Simulation summary

r2SCAN predicts that orthorhombic scandium germanide ScGe (Cmcm, No. 63) has a Sc 3d contribution to N(EF) in states per eV per Sc atom of 0.71, a Ge 4s contribution to N(EF) in states per eV per Ge atom of 0.005 and a Ge 4p contribution to N(EF) in states per eV per Ge atom of 0.19.

r2SCAN predicts that rhombohedral copper magnesium sulfide Cu₆MgS₆ (R-3m, No. 166) has a Cu 3d contribution to N(EF) in states per eV per Cu atom of 0.38 and a S 3p contribution to N(EF) in states per eV per S atom of 0.40.

r2SCAN predicts that tetragonal zirconium tantalum germanide Zr₂TaGe₂ (P4/mbm, No. 127) has a Zr 4d contribution to N(EF) in states per eV per Zr atom of 0.44, a Ta 5d contribution to N(EF) in states per eV per Ta atom of 0.65, a Ge 4s contribution to N(EF) in states per eV per Ge atom of 0.005 and a Ge 4p contribution to N(EF) in states per eV per Ge atom of 0.057.

r2SCAN gives orthorhombic intermetallic Mg₂Ag₃Ga (Cmmm, No. 65) an Ag 4d contribution to N(EF) in states per eV per Ag atom of 0.033, a Ga 4s contribution to N(EF) in states per eV per Ga atom of 0.083 and a Ga 4p contribution to N(EF) in states per eV per Ga atom of 0.44.

r2SCAN predicts that SrMgPd2Zn2 (P-3m1) has a Sr 4d contribution to N(EF) in states per eV per Sr atom of 0.58, a Pd 4d contribution to N(EF) in states per eV per Pd atom of 0.13 and a Zn 3d contribution to N(EF) in states per eV per Zn atom of 0.006.

r2SCAN gives PtCuGa (C2/m) a Pt 5d contribution to N(EF) in states per eV per Pt atom of 0.25, a Cu 3d contribution to N(EF) in states per eV per Cu atom of 0.10, a Ga 4s contribution to N(EF) in states per eV per Ga atom of 0.058 and a Ga 4p contribution to N(EF) in states per eV per Ga atom of 0.26.

r2SCAN predicts that monoclinic intermetallic SrPt₂Sn₂ (P2₁/m, No. 11) has a Sr 4d contribution to N(EF) in states per eV per Sr atom of 0.37, a Pt 5d contribution to N(EF) in states per eV per Pt atom of 0.24, a Sn 5s contribution to N(EF) in states per eV per Sn atom of 0.047 and a Sn 5p contribution to N(EF) in states per eV per Sn atom of 0.42.

r2SCAN predicts that Ir2PtGe4 (C2/m) has an Ir 5d contribution to N(EF) in states per eV per Ir atom of 0.27, a Pt 5d contribution to N(EF) in states per eV per Pt atom of 0.12, a Ge 4s contribution to N(EF) in states per eV per Ge atom of 0.028 and a Ge 4p contribution to N(EF) in states per eV per Ge atom of 0.23.

r2SCAN predicts that monoclinic calcium palladium arsenide Ca₂Pd₉As₃ (C2/c, No. 15) has a Ca 3d contribution to N(EF) in states per eV per Ca atom of 0.23, a Pd 4d contribution to N(EF) in states per eV per Pd atom of 0.37, an As 4s contribution to N(EF) in states per eV per As atom of 0.093 and an As 4p contribution to N(EF) in states per eV per As atom of 0.55.

r2SCAN gives orthorhombic intermetallic V₂Ni₃Pd (Pmm2, No. 25) a V 3d contribution to N(EF) in states per eV per V atom of 1.19, a Ni 3d contribution to N(EF) in states per eV per Ni atom of 0.58 and a Pd 4d contribution to N(EF) in states per eV per Pd atom of 0.27.

r2SCAN gives BaMg9Zn3 (C2/m) a Ba 5d contribution to N(EF) in states per eV per Ba atom of 1.07 and a Zn 3d contribution to N(EF) in states per eV per Zn atom of 0.004.

r2SCAN gives Sr2AgGa3 (Pmm2) a Sr 4d contribution to N(EF) in states per eV per Sr atom of 0.23, an Ag 4d contribution to N(EF) in states per eV per Ag atom of 0.039, a Ga 4s contribution to N(EF) in states per eV per Ga atom of 0.020 and a Ga 4p contribution to N(EF) in states per eV per Ga atom of 0.34.

r2SCAN predicts that YMg6Ag2 (P4/mmm) has an Y 4d contribution to N(EF) in states per eV per Y atom of 1.20 and an Ag 4d contribution to N(EF) in states per eV per Ag atom of 0.039.

r²SCAN+rVV10 gives tetragonal francium silver bromide Fr₃Ag₂Br₇ (I4/mmm, No. 139) an Ag 4d contribution to N(EF) in states per eV per Ag atom of 0.31 and a Br 4p contribution to N(EF) in states per eV per Br atom of 0.23.

r2SCAN predicts that monoclinic lanthanum cerium yttrium nitride LaCe₃Y₂N₆ (C2/m, No. 12) has a La 5d contribution to N(EF) in states per eV per La atom of 0.30, a La 4f contribution to N(EF) in states per eV per La atom of 0.028, a Ce 5d contribution to N(EF) in states per eV per Ce atom of 0.19, a Ce 4f contribution to N(EF) in states per eV per Ce atom of 1.65, an Y 4d contribution to N(EF) in states per eV per Y atom of 0.21 and a N 2p contribution to N(EF) in states per eV per N atom of 0.027.

r2SCAN gives tetragonal intermetallic Pr₂Ni₂Cd (P4/mbm, No. 127) a Pr 5d contribution to N(EF) in states per eV per Pr atom of 0.81, a Ni 3d contribution to N(EF) in states per eV per Ni atom of 0.40 and a Cd 4d contribution to N(EF) in states per eV per Cd atom of 0.008.